At the r2SCAN+rVV10//rev-vdW-DF2 level, Al(CH3)Cl2 adsorbed on Al/Cu-terminated η2-CuAl(001) (axes b < c < a) (remark: the same calculation in rev-vdW-DF2 missed its lab check on binding energies) shows a G$_{ads}$ (harmonic), 10 Pa, 200 °C of -0.90 eV, a G$_{ads}$ (harmonic), 10 Pa, 300 °C of -0.63 eV and a G$_{ads}$ (harmonic), 10 Pa, 400 °C of -0.37 eV.